First-principles data

Ag substituting for Mn in MnNi3S4 (space group P-43m) (1 in 4) was studied in r2SCAN (remark: doubtful), where its substitution energy E_sub equals 4.1 eV.
Neutral manganese on the selenium site (Mn_Se) in kieserite-type H₂MnSeO₅ (36-site supercell) was studied in TASK (remark: not the ground state), where its total spin moment per cell equals 21 Bohr magnetons and its highest spin moment of any atom equals 4.556 Bohr magnetons.
ScCoCuIn (space group F4̄3m) was studied in PBEsol, where its ΔE_f equals -0.2 eV atom⁻¹.
A neutral platinum vacancy (V_Pt) in LaPtGe₂ (space group P2₁/m) (32-site supercell) was studied in r2SCAN, where its average outward breathing displacement of the defect's nearest neighbours equals -0.095 Å and its maximum atomic displacement in the host lattice equals 0.145 Å.